orthorhombic RhSi [Pnma, orthorhombic], Be dissolved, chemical-potential range limited by precipitation of the pure elements or by vacancies forming spontaneously, without other compounds as competing phases; PBEsol on r2SCAN geometries (remark: not checked against measurements); equilibrium activation energy of diffusion as an interstitial, from its most stable site (Rh-rich): 2.64 eV; equilibrium activation energy of diffusion as an interstitial, from its most stable site (Si-rich): 1.70 eV
unmodified aluminum (111), ordered monolayer of the phosphonic acid C18H39O3P (R-PO(OH)2 → RPO3H* + ½ H2, R = octadecyl), 4.15 × 10¹⁴ molecules/cm², 2 per cell; BEEF-vdW on rev-vdW-DF2 geometries (remark: not checked against measurements; a thicker slab binds a little more weakly); reaction energy per molecule (from the uncoated surface and the gas, negative if favourable): -3.10 eV
Si3H8* → SiH3SiH2SiH2* + H* on Co/Si-terminated CoSi(100) with 1.3 iPr-amd per nm², 1.56 nm² cell, iPr-amd: N,N'-diisopropylacetamidinate; harmonic transition-state theory on rev-vdW-DF2 (remark: this method missed its lab check on clean surfaces' barriers; no saddle, as the path falls straight to the products); log10 of the backward rate constant in s⁻¹ (300 °C, per site at unit coverages): 11.4; log10 of the reaction probability per collision from the gas (300 °C, if the layer doesn't block it): 0.0
oxidation of the Si–Ge bond in the SiGe cluster model SiH2(GeH3)-GeH3 by H2O2 in aqueous solution, multistep oxidation in 1 M etchant with 6 extra explicit solvent waters; PBE0-D3(BJ)/SMD//B3LYP-D4 (remark: this method missed its lab check); Gibbs energy of the reactant complex relative to the separated reactants (25 °C): 28.3 kJ/mol; Gibbs energy of the intermediate relative to the separated reactants (adduct, 25 °C): 86.0 kJ/mol; Gibbs energy of the second transition state relative to the separated reactants (Ge-O forms, Si-Ge breaks, O-O breaks and 3 H transfers, 25 °C): 109.0 kJ/mol